Calculated properties

DFT (PBEsol) gives ordered LiMg0.5Zn0.5 in No. 216 a smallest principal value of the phonon-limited resistivity tensor at 300 K of 9.13 μΩ·cm, a ρ_max/ρ_min over crystal directions of 1.00, a ρph(77 K) from Ziman's resistivity formula of 1.39 μΩ·cm, a temperature coefficient of the phonon-limited resistivity at 300 K of 0.37 % per K, an electron momentum relaxation time at 300 K (Drude model) of 10.6 fs and a plasma frequency (PBEsol) of 7.11 eV.
HSE06 hybrid DFT gives LiCu3O2 in No. 72 a computed min. direct gap of 2.01 eV, a ρ_calc of 5.66 g/cm3 and an energy relative to competing phases of 9 meV per atom.
DFT (PBEsol) gives LaBe2Ga2 in No. 139 a formation enthalpy of -0.37 eV per atom.
rev-vdW-DF2 predicts that Sn2SF2 in No. 12 has a formation enthalpy of -1.58 eV per atom.
r2SCAN meta-GGA gives AgInGeS4 in I-4 a net magnetic moment μ of 0.00 Bohr magnetons per atom.
isotropic Eliashberg theory in PBEsol gives PdAuSb2 in No. 164 an isotropic Eliashberg Tc of 0.8 K.
r2SCAN+rVV10 predicts that Ta2S in No. 129 has a ρ_calc of 12.90 g/cm3, an energy relative to competing phases of 50 meV per atom, an atomisation energy per atom of 7.28 eV per atom and a DOS at the Fermi level of 0.61 per eV per atom.
r2SCAN meta-GGA predicts that Th2Re3Al in P63/mmc has a volume per atom of 19.8 Å³ per atom.
r2SCAN meta-GGA predicts that CuTh2N3 in No. 166 has a formation enthalpy of -1.36 eV per atom.
an optimally tuned hybrid with spin-orbit coupling gives LiMg3GaO5 in No. 8 a computed band gap of 7.22 eV.
r2SCAN meta-GGA gives ZnAl7 in No. 225 a ρ_calc of 3.36 g/cm3, an energy relative to competing phases of 23 meV per atom, an atomisation energy per atom of 3.31 eV per atom and a DOS at the Fermi level of 0.31 per eV per atom.
r2SCAN+rVV10 predicts that Cs2Mg(TeO3)2 in R-3m has a volume per atom of 18.6 Å³ per atom.